When a Sb-on-Ga substitution in ZB GaAs (lowest-energy configuration for each charge state) is calculated with hybrid DFT (HSE06), the isotropic principal value of the elastic dipole (positive if it expands the crystal) (charge +1, Fermi level at the valence band top) is 8.1 eV.
We ran DFT-PBEsol on interstitial Ge in zinc-blende AlAs in F-43m (in the lowest form on its migration path) (remark: not checked against measurements) and found that its isotropic principal value of the elastic dipole (positive if it expands the crystal) (charge +2, Fermi level at the valence band top) is 6.9 eV.